amorphous InGaZnO4, In atom (with a share of the trapped electrons; neighbours O at 2.10, 2.13, 2.15 and 2.20 Å; nearest metal Ga at 2.97 Å; 3.29 Å from the defect) at interstitial H (charge -1; as a hydroxyl; nearest metals Zn at 2.4 Å, Ga at 2.4 Å, Zn at 2.7 Å, In at 3.1 Å and In at 3.3 Å)
functional: LAK on r2SCAN geometries
remark: such values missed their lab check, which had only other elements; a learned potential made the glass; metals trap two of the electrons, and in HSE06 such forms are almost never as stable as charge +1; includes a lasting rearrangement of the glass
nuclear quadrupole interaction constant C_Q(¹¹⁵In): 240 MHz
electric field gradient asymmetry parameter: 0.25